Calculated properties

- tetragonal Ca2ZrTiO6 in P4mm: rigid-ion Morse (force field) (remark: doubtful: it relaxed to a cell whose proportions differ from the given one's by over 8%) c44 79.65 GPa, Poisson's ratio νH in the Hill approximation 0.264, polycrystalline P-wave velocity 8.801 km s⁻¹, transverse sound velocity vt of the polycrystalline aggregate 4.987 km s⁻¹, Debye temperature derived from elastic moduli 705.1 K
- rhombohedral GeSn3S7Te in R3m: SevenNet-0 (machine-learned potential) c44 15.78 GPa, Poisson's ratio νH in the Hill approximation 0.295, polycrystalline P-wave velocity 3.573 km s⁻¹, transverse sound velocity vt of the polycrystalline aggregate 1.927 km s⁻¹, Debye temperature derived from elastic moduli 220.4 K
- tetragonal TiCoNiSi2 in I-4m2: PET-OMat-S (machine-learned potential) c44 66.90 GPa
- Pb4CCl4 in I4/mmm: PET-OMAD-S (machine-learned potential) c44 1.58 GPa, Poisson's ratio νH in the Hill approximation 0.455, polycrystalline P-wave velocity 2.688 km s⁻¹, transverse sound velocity vt of the polycrystalline aggregate 0.772 km s⁻¹, Debye temperature derived from elastic moduli 90.41 K